DFT results

| formula | case | theory | remark | result |
|---|---|---|---|---|
| silicon–hydrogen bond hydrolysis by liquid water for silicon modeled as a Si(SiH3)F2-H cluster | 3 further explicit waters, in pure water, associative path | LC-ωPBE-D3(BJ)/SMD//B3LYP-D4 | this method missed its lab check; the change with temperature is unreliable | log10 of the pseudo-first-order Eyring rate constant per bond in s⁻¹ at 80 °C in pure water 2.0; log10 of the pseudo-first-order Eyring rate constant per bond in s⁻¹ at 160 °C in pure water 2.6 |
| Si–N bond scission by aqueous HF/CH3COOH in the SiN_x model cluster Si(NH2)3-N(SiH3)2 | 3 further explicit waters, etchant at 1 mol/L, its parts already together, associative path | PBE0-D3(BJ)/SMD//B3LYP-D4 | this method missed its lab check; the change with temperature is unreliable; probably overstates the barrier, as another protonated group would leave first; another path, with a much lower barrier, may be taken instead; ωB97M-V's Si-N barriers are far below those from measured etch rates | log₁₀(k_TST/s⁻¹) per bond (80 °C, [preassociated etchant] = 1 M) 0.2 |
| SiH(GeH3)F-H + HF2⁻ (aqueous Si-H cleavage, SiGe cluster model) | 3 further explicit waters, etchant at 1 mol/L, associative path | LC-ωPBE-D3(BJ)/SMD//B3LYP-D4 | this method missed its lab check; the change with temperature is unreliable | log10 of the Eyring rate constant per bond (s⁻¹) at 80 °C and 1 M etchant 2.0 |
| the aqueous cleavage of the Si-N bond of Si(NHSiH3)2(OH)-NHSiH3 (a cluster model of silicon nitride) by OH⁻ with N(CH3)4⁺ | 3 further explicit waters, etchant at 1 mol/L, its parts already together, associative path | r2SCAN-D4/SMD//B3LYP-D4 | this method missed its lab check; the change with temperature is unreliable; ωB97M-V's Si-N barriers are far below those from measured etch rates | log₁₀(k_TST/s⁻¹) per bond (80 °C, [preassociated etchant] = 1 M) 4.1 |
| reaction of the silicon oxynitride model cluster Si(NH2)(OH)2-OSiH3 with HF in water to break the Si–O bond | 3 further explicit waters, etchant at 1 mol/L, associative path | PBE0-D3(BJ)/SMD//B3LYP-D4 | this method missed its lab check; the change with temperature is unreliable; probably overstates the barrier, as another protonated group would leave first | log10 of the Eyring rate constant per bond (s⁻¹) at 80 °C and 1 M etchant 1.5 |
| Si–N bond cleavage in Si(NH2)2F-NH2 (silicon nitride cluster model) via acid hydrolysis with aqueous H3O⁺ | 3 further explicit waters, etchant at 1 mol/L, associative path | LC-ωPBE-D3(BJ)/SMD//B3LYP-D4 | this method missed its lab check; the change with temperature is unreliable; ωB97M-V's Si-N barriers are far below those from measured etch rates | log10 of the Eyring rate constant per bond (s⁻¹) at 80 °C and 1 M etchant 6.6; log10 of the Eyring rate constant per bond (s⁻¹) at 160 °C and 1 M etchant 7.8 |
| the aqueous cleavage of the Si-Si bond of SiF3-SiH3 (a cluster model of silicon) by OH⁻ | 3 further explicit waters, etchant at 1 mol/L, associative path | r2SCAN-D4/SMD//B3LYP-D4 | this method missed its lab check; the change with temperature is unreliable | log10 of the Eyring rate constant per bond (s⁻¹) at 80 °C and 1 M etchant 2.7 |
| aqueous cleavage of the Si-O bond of Si(OSiH3)F2-OSiH3 (a cluster model of SiO2) by water (helped by acetic acid) | 3 further explicit waters, etchant at 1 mol/L, associative path | r2SCAN-D4/SMD//B3LYP-D4 | this method missed its lab check; the change with temperature is unreliable | log10 of the Eyring rate constant per bond (s⁻¹) at 80 °C and 1 M etchant 4.8 |
| Si-N cleavage reaction in the SiN_x wet etch by aqueous HF (model cluster Si(NH2)(OH)2-NHSiH3) | 3 further explicit waters, etchant at 1 mol/L, associative path | ωB97M-V/C-PCM//B3LYP-D4 | this method missed its lab check; the change with temperature is unreliable; probably overstates the barrier, as another protonated group would leave first; ωB97M-V's Si-N barriers are far below those from measured etch rates | log10 of the Eyring rate constant per bond (s⁻¹) at 80 °C and 1 M etchant 3.6 |
| the aqueous cleavage of the Si-N bond of Si(NHSiH3)(OSiH3)(OH)-NHSiH3 (a cluster model of silicon oxynitride) by H3PO4 | 3 further explicit waters, etchant at 1 mol/L, associative path | LC-ωPBE-D3(BJ)/SMD//B3LYP-D4 | this method missed its lab check; the change with temperature is unreliable; ωB97M-V's Si-N barriers are far below those from measured etch rates | log10 of the Eyring rate constant per bond (s⁻¹) at 80 °C and 1 M etchant 4.2; log10 of the Eyring rate constant per bond (s⁻¹) at 160 °C and 1 M etchant 3.6 |
| aqueous cleavage of the Si-C bond of Si(OH)3-CH2OH (a cluster model of a low-k film, as made or after a plasma) by water | 3 further explicit waters, in pure water, associative path | LC-ωPBE-D3(BJ)/SMD//B3LYP-D4 | this method missed its lab check; the change with temperature is unreliable | log10 of the pseudo-first-order Eyring rate constant per bond in s⁻¹ at 80 °C in pure water -15.6; log10 of the pseudo-first-order Eyring rate constant per bond in s⁻¹ at 160 °C in pure water -12.0 |
| aqueous reaction of water with the Y2O3 model cluster Y(OH)2(H2O)-OY(OH)2(H2O) that breaks the Y–O bond | 3 further explicit waters, in pure water, hydrolysis | r2SCAN-D4/SMD//B3LYP-D4 | this method missed its lab check; the change with temperature is unreliable; rough, as its top isn't a saddle; the metal has fewer neighbors than in many solids, so may react far more easily than its film; the metal may hold too few waters; ωB97M-V's barriers on metals are below measured ones; forms with a further bridge, which can be much lower, were left out | log10 of the pseudo-first-order Eyring rate constant per bond in s⁻¹ at 80 °C in pure water 7.9; log10 of the pseudo-first-order Eyring rate constant per bond in s⁻¹ at 160 °C in pure water 8.9 |